Computed values

1. C5Hf4Zr [I4/m, tetragonal]: DFT (r2SCAN) formation energy -1.1 eV/atom